DFT results

Within PBEsol, ZnHgTe2 (P-4m2) (under biaxial strain of +0.5% in the (001) plane) (remark: doubtful: the gap is so narrow that the bands may be crossed or inverted) is found to have a computed smallest direct gap of 0.049 eV.